Calculated properties

| Crystal | Space group | System | Method | Remark | Result |
|---|---|---|---|---|---|
| FeSi-type RuSi | - | Ru vacancy diffusion, path: the easiest | r2SCAN on a learned potential's paths | - | migration barrier 3.14 eV |
| spinel ZnGa<sub>2</sub>O<sub>4</sub> | Fd-3m, no. 227 | (100) facet, top layer half a plane of Zn, then 2 O | r²SCAN | - | specific surface energy 1.38 J m-2 |
| Mn<sub>2</sub>RhTe<sub>6</sub> | P-31m, no. 162 | - | r2SCAN+rVV10 | - | net moment μ<sub>net</sub> of the free-standing layer 5.65 μB per formula unit; monolayer thickness t (top to bottom atomic plane) 3.11 Å; layer strain upon isolation from the bulk -4.8 %; interlayer distance in the bulk crystal 5.70 Å; closest atomic contact between neighboring layers 3.63 Å |
| PrOBr | P4/nmm, no. 129 | O<sub>Br</sub> | r2SCAN+rVV10 with HSE06 band edges | - | unpaired electron number in the q = +1 state 0.00; unpaired electron number in the q = 0 state 1; unpaired electron number in the q = -1 state 0.00 |
| C<sub>6</sub>H<sub>4</sub>Ag<sub>2</sub>N<sub>8</sub> | Pna2<sub>1</sub>, no. 33 | Va<sub>Ag</sub>, site 4a at 0.15 0.79 0.39, in equilibrium with the phases into which the crystal would decompose | r2SCAN+rVV10 with HSE06 band edges | further charges may be stable | formation energy (E<sub>F</sub> = E<sub>g</sub>/2) 0.41 eV |
| Ba4YMn3O12 | R-3m | (10-11) surface, ending in half a plane of Y over Ba | r²SCAN | - | magnetic moment within the atomic spheres of the uppermost Mn atoms 1.63 μB |
| AlTi<sub>3</sub>N<sub>4</sub> | Pm-3m, no. 221 | dilute Co dopant | r²SCAN | it replaces Al; with a chemical potential of -2.23 eV for the replaced atom | enthalpy of solution from the pure element -1.95 eV |
| Cu<sub>2</sub>ZrF<sub>8</sub> | I222, no. 23 | (001) facet, top layer Cu, then 2 F, from the bulk band edges | HSE | - | ionization potential (IP) 9.76 eV |
| RhSb<sub>3</sub>S<sub>8</sub> | R-3m, no. 166 | - | r2SCAN+rVV10 | - | exfoliation energy normalised by in-plane area 19.8 meV Å⁻²; layer exfoliation energy (ΔE<sub>exf</sub>) 75 meV atom⁻¹; density of states D(E<sub>F</sub>) of the free-standing layer 0.45 per eV per atom; single-layer work function Φ 5.24 eV; monolayer thickness t (top to bottom atomic plane) 3.12 Å |
| SrSnTeO<sub>6</sub> | P312, no. 149 | Va<sub>Sr</sub> | r2SCAN with HSE06 band edges | - | (−/2−) double acceptor level above the valence band 1.72 eV; (−/2−) double acceptor level below the conduction band 2.87 eV |
| wurtzite-stannite Cu<sub>2</sub>CdSiS<sub>4</sub> | - | H<sub>i</sub>, in the growth that favours it most | r2SCAN with HSE06 band edges | - | formation energy (E<sub>F</sub> = E<sub>g</sub>/2) 2.01 eV |
| Li2MgBr4 | Cmmm | Li vacancy | r2SCAN with HSE06 band edges | further charges may be stable | (0/−) acceptor level above the valence band 1.40 eV; (0/−) acceptor level below the conduction band 4.41 eV |
| Li<sub>2</sub>SeI<sub>6</sub> | R-3, no. 148 | - | HSE | - | calculated single-layer band gap 2.52 eV |
| Ni<sub>5</sub>Al<sub>3</sub> | Cmmm, no. 65 | (110) facet, top layer Ni, then Al and, on the other side, top layer NiAl, then Ni | r²SCAN | - | average surface energy 2.31 J m-2; mean surface stress (f<sub>xx</sub> + f<sub>yy</sub>)/2 (tension positive) 2.1 N/m |
| NiPt3B2 | C2/m | (20-1) surface, ending in Pt over PtB | r²SCAN | - | vacuum work function 5.16 eV |
| chalcopyrite-type ZnGeP<sub>2</sub> | - | Ge<sub>i</sub> | HSE | - | (2+/0) transition level above the valence band 0.92 eV; (2+/0) transition level below the conduction band 0.97 eV; (0/−) acceptor level above the valence band 1.69 eV; (0/−) acceptor level below the conduction band 0.20 eV; (−/2−) double acceptor level above the valence band 1.70 eV; (−/2−) double acceptor level below the conduction band 0.19 eV |
| FeO | C2/c, no. 15 | (111) facet, top layer O, then 2 Fe | r2SCAN+U | - | surface LUMO depth below the bulk conduction band minimum 0.35 eV; mean of the two principal surface stresses (tension positive) 2.3 N/m |
| corundum Al<sub>2</sub>O<sub>3</sub> | - | H<sub>i</sub> diffusion, q=-1 | RPA+ on r2SCAN's orbitals | this method missed its lab check | migration energy E<sub>m</sub> for 3D transport 1.49 eV |
| FeNb3S6 | P6322 | (10-11) surface, ending in S over Nb, S, S, Nb, S, S, Nb, S and Fe | r²SCAN | - | vacuum work function 4.56 eV |
| Ba4SeS3 | Cmmm | self-trapped electron | r2SCAN+rVV10 | no self-trapped carrier was found | trapping energy E<sub>trap</sub> 0.00 eV |
| Ag<sub>2</sub>SO<sub>3</sub> | P2<sub>1</sub>/c, no. 14 | (001) facet, top layer O, then Ag, from the bulk band edges | HSE | - | ionization potential (IP) 6.82 eV |
| PtS | P42/m | Pt vacancy, site 2e at 0 0 0.25 | r2SCAN with HSE06 band edges | - | (0/−) acceptor level above the valence band 0.06 eV; (0/−) acceptor level below the conduction band 1.20 eV; (−/2−) double acceptor level above the valence band 0.23 eV; (−/2−) double acceptor level below the conduction band 1.02 eV |
| CaGa<sub>2</sub>O<sub>4</sub> | P2<sub>1</sub>/c, no. 14 | Ga<sub>Ca</sub>, site 4e at 0.46 0.24 0.15 | r2SCAN with HSE06 band edges | further charges may be stable | emission FWHM at 300 K for hole capture in charge state -1 0.68 eV |
| CdI2-type HfS<sub>2</sub> | - | Ti<sub>Hf</sub> | r2SCAN+rVV10 with HSE06 band edges | - | ZPL (h⁺ capture at q = -1) 1.53 eV; relaxation energy for hole capture in charge state -1 0.39 eV; average phonon energy for hole capture in charge state -1 35 meV; lower-bound Huang-Rhys factor for capture of a hole by the defect with charge -1 11.2; classical activation energy for non-radiative capture of a hole by the defect with charge -1 0.83 eV; emission peak energy for radiative hole capture in charge state -1 1.14 eV |